DFT results

With PBE+D3, we obtain for CsCdAuS2 (Cmme) a ΔH_f of -0.73 eV per atom. Calculations on pyrochlore Nd2Zr2O7 with r²SCAN yield a ΔH_f of -3.76 eV per atom. As measured, it has a formation enthalpy of -967.24 kcal/mol (298 K). With PBE0, we obtain for A15 Cr3Si a ΔH_f of -0.05 eV per atom. Experiment gives Cr3Si (Pm-3n) a formation enthalpy of -30 kcal/mol, or -0.325 eV/atom (298 K). With HSE06+D3, we obtain for pyrochlore Y2Ti2O7 (Fd-3m) a ΔH_f of -3.57 eV per atom. In the lab, Y2Ti2O7 (Fd-3m) shows a formation enthalpy of -3874 kJ/mol, or -3.65 eV/atom (298 K).